Simulation summary

We ran harmonic transition-state theory on optB88-vdW//rev-vdW-DF2 on the dissociation of adsorbed Cu(CH3CH(CH2)NC(CH3)NCH(CH3)CH3) into adsorbed Cu and adsorbed CH3CH(CH2)NC(CH3)NCH(CH3)CH3 on Al-terminated θ-CuAl2(001) (remark: the same calculation in rev-vdW-DF2 missed its lab check on barriers; the saddle has no imaginary mode on a rigid slab; the surface itself rearranges) and found that its 200 °C forward rate constant, log10(k/s⁻¹) is 6.1, its 300 °C forward rate constant, log10(k/s⁻¹) is 7.2 and its 400 °C forward rate constant, log10(k/s⁻¹) is 8.0.